Calculated properties

[DFT-HSE06] Sn5Te6 (110) surface [#12], 6.2 Å slab: near-Fermi-level density of states (DOS, window half-width ≈ 0.2 eV) = 0.319 states/eV per atom
[r2SCAN+D3(BJ)-ATM] Cu3ScY2 (110) surface [#123], 9.5 Å slab: near-Fermi-level density of states (DOS, window half-width ≈ 0.2 eV) = 0.859 states/eV per atom
[DFT-r2SCAN] Cu4Ni5Co [#123]: near-Fermi-level density of states (DOS, window half-width ≈ 0.2 eV) = 0.918 states/eV per atom, spin polarization around the Fermi energy = -58.75 %, maximum site-projected spin moment = 2.026 Bohr magnetons
[DFT-HSE06] NiMgP (100) surface [#129], 11.3 Å slab: near-Fermi-level density of states (DOS, window half-width ≈ 0.2 eV) = 0.393 states/eV per atom
[DFT-r2SCAN] rock-salt CeN (110) surface, 8.8 Å slab: near-Fermi-level density of states (DOS, window half-width ≈ 0.2 eV) = 1.817 states/eV per atom
[DFT-PBEsol] Ba3Zn4Ge2 [C2/m]: near-Fermi-level density of states (DOS, window half-width ≈ 0.2 eV) = 0.599 states/eV per atom, shear modulus (VRH average) = 21.54 GPa, Hill-averaged Young's modulus = 55.10 GPa, Poisson's ratio (Voigt–Reuss–Hill average) = 0.279, longitudinal wave velocity of the polycrystalline aggregate = 3.528 km s⁻¹, polycrystalline transverse sound velocity = 1.952 km s⁻¹
[GAM] NiPSe3 [#12] (remark: not the ground state): near-Fermi-level density of states (DOS, window half-width ≈ 0.2 eV) = 0.472 states/eV per atom, spin polarization around the Fermi energy = 9.30 %, maximum site-projected spin moment = 1.036 Bohr magnetons
[optB88-vdW] Ir3Zn2 [R-3m]: near-Fermi-level density of states (DOS, window half-width ≈ 0.2 eV) = 0.631 states/eV per atom
[HISS+SOC] Mo2WVSi8 (010) surface [#35], 11.7 Å slab: near-Fermi-level density of states (DOS, window half-width ≈ 0.2 eV) = 0.295 states/eV per atom
[OFR2] ZnAg2La [#166]: near-Fermi-level density of states (DOS, window half-width ≈ 0.2 eV) = 0.727 states/eV per atom, mean carrier speed at the Fermi energy = 4.704 10⁵ m/s
[HSE03] SrLa2Ag [P4mm], (110) surface, 8.0 Å film: near-Fermi-level density of states (DOS, window half-width ≈ 0.2 eV) = 1.047 states/eV per atom
[rVV10] Pt2SnV2Se10 [#8], 2D slab, 1-layer slab: near-Fermi-level density of states (DOS, window half-width ≈ 0.2 eV) = 0.359 states/eV per atom, spin polarization around the Fermi energy = 54.27 %, maximum site-projected spin moment = 1.255 Bohr magnetons